First-principles data

crystal & symmetry & system & method & computed bandgap energy [eV] \\
\hline
Zn$_3$HfTaN$_5$ & P2$_1$, monoclinic & start: r²SCAN & GW (G0W0@r2SCAN) & 3.61 \\